polar orthorhombic (Pca2_1) ZrO2, Y on 6.25% of cation sites, compensating O vacancies on 1.56% of O sites, uncompensated O vacancies on 1.56% of O sites, zero external stress, single Zr30Y2O62 SQS cell, concerted ferroelectric switching via tetragonal geometry by DFT (PBEsol) (remark: the same calculation in r2SCAN+rVV10 missed its lab check; real films switch at far lower fields) -> intrinsic coercive field from the maximum slope of the switching path, forward 7.2 MV/cm, intrinsic coercive field for backward switching, from the steepest slope of the energy path 5.8 MV/cm
B-doped wurtzite GaN with B on 8.33% of cation sites, fully relaxed, one Ga44B4N48 SQS, uniform switching through the layered hexagonal (P6_3/mmc) structure by DFT (PBEsol) (remark: the same calculation in r2SCAN+rVV10 missed its lab check; real films switch at far lower fields) -> intrinsic coercive field from the maximum slope of the switching path, forward 36.5 MV/cm, intrinsic coercive field for backward switching, from the steepest slope of the energy path 36.8 MV/cm
orthorhombic Pca2_1 ZrO2 with Y and Ge on 6.25% and 3.12% of the cation sites and compensating V_O on 1.56% of the O sites, zero external stress, single Zr29Y2GeO63 SQS cell, concerted ferroelectric switching via tetragonal geometry by r2SCAN+rVV10 (remark: this method missed its lab check; real films switch at far lower fields) -> intrinsic coercive field from the maximum slope of the switching path, forward 9.1 MV/cm, intrinsic coercive field for backward switching, from the steepest slope of the energy path 6.3 MV/cm
polar orthorhombic (Pca21) ZrO2 with Sn on 6.25% of the cation sites and uncompensated vacancies on 1.56% of the O sites, stress-free, one quasi-random Zr30Sn2O63 cell, uniform polarization reversal with the polar and spacer layers swapping roles by r2SCAN meta-GGA (remark: the same calculation in r2SCAN+rVV10 missed its lab check; real films switch at far lower fields) -> intrinsic coercive field from the maximum slope of the switching path, forward 8.2 MV/cm, intrinsic coercive field for backward switching, from the steepest slope of the energy path 6.3 MV/cm